When the (100) surface of BaPd5Ga2 (Immm) (9.9 Å film) is calculated with r²SCAN, the DOS within ~0.2 eV of E_F is 0.315 states/eV per atom.

When the (110) surface of Y5RhAu4 (P4/mmm) (5.0 Å film) is calculated with PBEsol, the WF is 3.3 eV.

When Hf3Cu4SiGe (P-6) is calculated with PET-MAD-S 1.6 (machine-learned potential), the formation enthalpy is -0.5 eV per atom.

When a Hf_Ir center in Nb3Ir (Pm-3n) (1 in every 8 substituted) is calculated with r²SCAN+SOC, the DOS within ~0.4 eV of E_F is 0.725 states/eV per atom.

We ran r²SCAN+D3(BJ) on a Cl_Te center (site 3 of 3) in TiPt2Se3Te3 (P3m1) (1 in every 12 substituted) and found that its a-axis length is 3.827 Å, its unit-cell parameter c is 16.73 Å, its average bond length at the dopant site (3 nearest neighbors) is 2.613 Å and its relative change in mean atomic volume is -0.176 %.

When the (11-20) facet of RuIrPd (P3m1) (5.4 Å thick layer) is calculated with LDA, the DOS within ~0.2 eV of E_F is 1.388 states/eV per atom.

We ran HSE06 on the (001) facet of CaIn3Bi2 (C2/c) (13.4 Å thick layer) (remark: doubtful: it includes the strain energy of another functional's geometry) and found that its surface energy γ is 0.4 J/m2.

We ran HSE06 on Ti2Fe3As2 (R3m) and found that its formation enthalpy is -0.2 eV per atom.